Simulation summary

reaction RhCp(CO)2* + O* → RhCp(CO)* + CO2* on Rh(211) / harmonic transition-state theory on rev-vdW-DF2 (remark: this method missed its lab check on barriers; the saddle is only one stage's, and another may be higher; the barrier may be far too high, as the path may not begin at the reactant's lowest pose; DFT didn't follow the whole path) / log₁₀(k_−1/s⁻¹), reverse step, per site with θ = 1 for each reacting adsorbate, T = 300 °C: 3.6
reaction Mo((CH3)3CN)(NH3)* → Mo((CH3)3CN)* + NH3* on Mo/N-terminated β-Mo2N(001) / harmonic transition-state theory on r2SCAN+rVV10//rev-vdW-DF2 (remark: the same calculation in rev-vdW-DF2 missed its lab check on barriers; the program warned about an electronic state) / log₁₀(k_−1/s⁻¹), reverse step, per site with θ = 1 for each reacting adsorbate, T = 300 °C: 6.6
the reaction CH3C(CH2)OH* → CH3C(CH)OH* + H* on Cu(111) / harmonic transition-state theory on RPBE//rev-vdW-DF2 / log₁₀(k_−1/s⁻¹), reverse step, per site with θ = 1 for each reacting adsorbate, T = 300 °C: 6.2 / log10 of the reactive sticking coefficient at 300 °C: -16.1
the reaction Co(NO)* → Co* + NO* on Al/Co-terminated CoAl(110) / harmonic transition-state theory on r2SCAN+rVV10//rev-vdW-DF2 (remark: the same calculation in rev-vdW-DF2 missed its lab check on barriers; the energy of spin polarization is rev-vdW-DF2's; the program warned about an electronic state; the saddle has no imaginary mode on a rigid slab; may be too high, as its change with spin is borrowed; an earlier saddle may be higher; the slab's lower magnetic state isn't used) / log₁₀(k_−1/s⁻¹), reverse step, per site with θ = 1 for each reacting adsorbate, T = 300 °C: 10.4
reaction H2O* + O* → 2 OH* on Mo(110) precovered with 10.7 O per nm², 1.12 nm² cell / harmonic transition-state theory on rev-vdW-DF2 (remark: this method missed its lab check on clean surfaces' barriers; the layer has a lower arrangement that the search missed) / log₁₀(k_−1/s⁻¹), reverse step, per site with θ = 1 for each reacting adsorbate, T = 300 °C: 6.0
NO* → N* + O* on the Si-terminated PtSi(011) surface (b < a < c setting) / harmonic transition-state theory on rev-vdW-DF2 (remark: this method missed its lab check on barriers; the surface itself rearranges) / log₁₀(k_−1/s⁻¹), reverse step, per site with θ = 1 for each reacting adsorbate, T = 300 °C: -4.9
the reaction SiHCH3* → SiCH3* + H* on Si-terminated tetragonal MoSi2(112) / harmonic transition-state theory on RPBE//rev-vdW-DF2 (remark: the surface itself rearranges) / log₁₀(k_−1/s⁻¹), reverse step, per site with θ = 1 for each reacting adsorbate, T = 300 °C: 5.3
the reaction RuH(PF3)2* → Ru(PF3)2* + H* on Ru(0001) / harmonic transition-state theory on RPBE//rev-vdW-DF2 / log₁₀(k_−1/s⁻¹), reverse step, per site with θ = 1 for each reacting adsorbate, T = 300 °C: 11.8
the reaction SiI3OCH(CH3)2* → CH3CH(CH3)O* + SiI3* on Si-terminated C54-TiSi2(111) / harmonic transition-state theory on RPBE//rev-vdW-DF2 (remark: only an estimate, as no saddle converged) / log₁₀(k_−1/s⁻¹), reverse step, per site with θ = 1 for each reacting adsorbate, T = 300 °C: -0.6 / log10 of the reactive sticking coefficient at 300 °C: -19.3
the reaction SiO* → O* + Si* on Si-terminated TaSi2(10-12) / harmonic transition-state theory on r2SCAN+rVV10//rev-vdW-DF2 (remark: the same calculation in rev-vdW-DF2 missed its lab check on barriers; the surface itself rearranges) / log₁₀(k_−1/s⁻¹), reverse step, per site with θ = 1 for each reacting adsorbate, T = 300 °C: 4.2
surface reaction SiCl3N(C(CH3)(NCH3))(CH3)(ads) → Me-amd(ads) + SiCl3(ads) on IrSi(011) (Si termination, b < a < c), Me-amd: N,N'-dimethylacetamidinate / harmonic transition-state theory on optB88-vdW//rev-vdW-DF2 (remark: the same calculation in rev-vdW-DF2 missed its lab check on barriers; only an estimate, as no saddle converged) / log₁₀(k_−1/s⁻¹), reverse step, per site with θ = 1 for each reacting adsorbate, T = 300 °C: -5.0 / log10 of the reactive sticking coefficient at 300 °C: 0.0
HCOOH + F → HCOO + HF reaction with all species adsorbed on W(110) / harmonic transition-state theory on r2SCAN+rVV10//rev-vdW-DF2 (remark: the same calculation in rev-vdW-DF2 missed its lab check on barriers; a lower minimum than the products' lies just after the saddle) / log₁₀(k_−1/s⁻¹), reverse step, per site with θ = 1 for each reacting adsorbate, T = 300 °C: 13.1
the reaction AlI3* + CuI* → AlI4* + Cu* on Al-terminated θ-CuAl2(001) / harmonic transition-state theory on rev-vdW-DF2 (remark: this method missed its lab check on barriers; an adsorbate has partly split; the surface itself rearranges; further bonds break past the saddle) / log₁₀(k_−1/s⁻¹), reverse step, per site with θ = 1 for each reacting adsorbate, T = 300 °C: 6.3
the reaction TaI* + H* → Ta* + HI* on Al-terminated Al3Ta(110) / harmonic transition-state theory on RPBE//rev-vdW-DF2 / log₁₀(k_−1/s⁻¹), reverse step, per site with θ = 1 for each reacting adsorbate, T = 300 °C: 13.0
decomposition of adsorbed CH2CC(C)CHCHC to adsorbed CH2CCCHCHC and adsorbed atomic carbon on Ni/Si-terminated NiSi(111) / harmonic transition-state theory on optB88-vdW//rev-vdW-DF2 (remark: the same calculation in rev-vdW-DF2 missed its lab check on barriers; the surface itself rearranges) / log₁₀(k_−1/s⁻¹), reverse step, per site with θ = 1 for each reacting adsorbate, T = 300 °C: 1.5
the reaction BHCl* → BCl* + H* on Ni(111) / harmonic transition-state theory on optB88-vdW//rev-vdW-DF2 (remark: the same calculation in rev-vdW-DF2 missed its lab check on barriers) / log₁₀(k_−1/s⁻¹), reverse step, per site with θ = 1 for each reacting adsorbate, T = 300 °C: 9.5
surface step RuO(OH)(ads) → RuO2(ads) + H(ads) on CsCl-structured RuSi(110) with mixed Ru/Si termination / harmonic transition-state theory on optB88-vdW//rev-vdW-DF2 (remark: the same calculation in rev-vdW-DF2 missed its lab check on barriers; the surface itself rearranges) / log₁₀(k_−1/s⁻¹), reverse step, per site with θ = 1 for each reacting adsorbate, T = 300 °C: -3.1
surface reaction SiCl_ad → Cl_ad + Si_ad on the Ni termination of δ-Ni2Si(100) (unit cell with b < a < c) / harmonic transition-state theory on RPBE//rev-vdW-DF2 (remark: the surface itself rearranges; the saddle is mainly another motion than the bond's breaking) / log₁₀(k_−1/s⁻¹), reverse step, per site with θ = 1 for each reacting adsorbate, T = 300 °C: 8.5
reaction Al(CH3CH(CH2)CH3)3Cl* + Ti(N(CH3)2)2Cl* → Ti(CH3CH(CH2)CH3)(N(CH3)2)2Cl* + Al(CH3CH(CH2)CH3)2Cl* on Al-terminated γ-TiAl(110) / harmonic transition-state theory on r2SCAN+rVV10//rev-vdW-DF2 (remark: the same calculation in rev-vdW-DF2 missed its lab check on barriers; the energy of spin polarization is rev-vdW-DF2's; the slab's lower magnetic state isn't used) / log₁₀(k_−1/s⁻¹), reverse step, per site with θ = 1 for each reacting adsorbate, T = 300 °C: -2.4
breakdown of Co(PF3)2 already adsorbed on Co/Si-terminated CoSi(100) into Co(PF3)* and PF3* / harmonic transition-state theory on optB88-vdW//rev-vdW-DF2 (remark: the same calculation in rev-vdW-DF2 missed its lab check on barriers; no saddle, as the path falls straight to the products) / log₁₀(k_−1/s⁻¹), reverse step, per site with θ = 1 for each reacting adsorbate, T = 300 °C: 12.0
surface dissociation step Al(C2H5)2I* + * → Al(C2H5)2* + I* on Al/Sc-terminated Al3Sc(111) / harmonic transition-state theory on RPBE//rev-vdW-DF2 (remark: no saddle, as the path falls straight to the products) / log₁₀(k_−1/s⁻¹), reverse step, per site with θ = 1 for each reacting adsorbate, T = 300 °C: 10.3 / log10 of the reactive sticking coefficient at 300 °C: -0.6
reaction IrCp(CO)2* + H* → Ir(CO)2* + CpH* on Ir(211) / harmonic transition-state theory on RPBE//rev-vdW-DF2 (remark: the saddle is only one stage's, and another may be higher; DFT didn't follow the whole path) / log₁₀(k_−1/s⁻¹), reverse step, per site with θ = 1 for each reacting adsorbate, T = 300 °C: -1.4
loss of one H atom from adsorbed CH2CC to the surface, forming CHCC* and H*, on Si-terminated NbSi2(10-12) / harmonic transition-state theory on optB88-vdW//rev-vdW-DF2 (remark: the same calculation in rev-vdW-DF2 missed its lab check on barriers; the surface itself rearranges) / log₁₀(k_−1/s⁻¹), reverse step, per site with θ = 1 for each reacting adsorbate, T = 300 °C: 3.0